Calculated properties

r2SCAN meta-GGA predicts that MgCu$_{2}$Au$_{2}$ intermetallic in C2/m, no. 12 has a calculated band gap including spin-orbit coupling of 0.00 eV. r2SCAN+U predicts that CaMn$_{2}$PuO$_{6}$ (calcium manganese plutonium oxide) in R3, no. 146 has a calculated band gap including spin-orbit coupling of 0.00 eV. r2SCAN+rVV10 predicts that CsCl-type thulium antimonide (remark: 4f levels left out) has a calculated band gap including spin-orbit coupling of 0.00 eV. r2SCAN meta-GGA predicts that V12IrSn3 in Pmmm has a calculated band gap including spin-orbit coupling of 0.00 eV. r2SCAN meta-GGA gives PuNi intermetallic in Cmcm, no. 63 a calculated band gap including spin-orbit coupling of 0.00 eV. r2SCAN meta-GGA gives ScTiSb in P4/nmm a calculated band gap including spin-orbit coupling of 0.00 eV. r2SCAN meta-GGA predicts that AgAu$_{14}$Ga intermetallic in Amm2, no. 38 has a calculated band gap including spin-orbit coupling of 0.00 eV. r2SCAN meta-GGA gives Pd$_{7}$Al$_{2}$Sn intermetallic in I4/mmm, no. 139 a calculated band gap including spin-orbit coupling of 0.00 eV. r2SCAN meta-GGA predicts that plutonium in P6$_{3}$/mmc, no. 194 has a calculated band gap including spin-orbit coupling of 0.00 eV. In the lab, Pu (phase not stated) shows a band gap of 0 eV (metallic, no gap). r2SCAN meta-GGA gives SrPt intermetallic in Pnma, no. 62 a calculated band gap including spin-orbit coupling of 0.00 eV. r2SCAN meta-GGA gives AgAu$_{4}$Sn intermetallic in C2/m, no. 12 a calculated band gap including spin-orbit coupling of 0.00 eV. r2SCAN+rVV10 gives tetragonal Ag2CuSe4Sn in I-4 a calculated band gap including spin-orbit coupling of 0.00 eV. r2SCAN meta-GGA predicts that MnRhTiTe4 in P1 has a calculated band gap including spin-orbit coupling of 0.00 eV. r2SCAN meta-GGA predicts that SrAlSn intermetallic in P6$_{3}$/mmc, no. 194 has a calculated band gap including spin-orbit coupling of 0.00 eV. HSE06 hybrid DFT gives LaPdSb in P63/mmc a calculated band gap including spin-orbit coupling of 0.00 eV. HSE06 hybrid DFT gives Ba3Ta2O7 in I4/mmm a calculated band gap including spin-orbit coupling of 0.00 eV.